DFT results

compound  space group  case  theory  result
NbNiB  Cmcm, orthorhombic  -  r²SCAN  temperature coefficient of resistivity at 300 K 0.39 % per K; resistivity ρ at T = 77 K 3.6 μΩ cm; 8 nm wire resistivity at 300 K along the best of three axes 34 μΩ cm; current-weighted MFP at 300 K 6.8 nm; τ_Drude (300 K) 15 fs; electronic thermal conductivity κe at 300 K estimated using the Wiedemann-Franz law 26 W/(m·K)
CuPtO2  Pmna, orthorhombic  300 K  r²SCAN  a-axis lattice thermal conductivity of a single 100 nm grain 22 W/(m·K); κL ∥ b (within one 100 nm grain) 15 W/(m·K); phonon thermal conductivity in the c direction inside one 100 nm grain 21 W/(m·K)
NaZnP  P4/nmm, tetragonal  -  r²SCAN  average energy of the polar longitudinal-optic modes 36 meV
Sb2S3  C2/m, monoclinic  -  HSE06+SOC  undoped electrical conductivity over relaxation time at 900 K 0.00034 ×10¹⁸ per Ω m s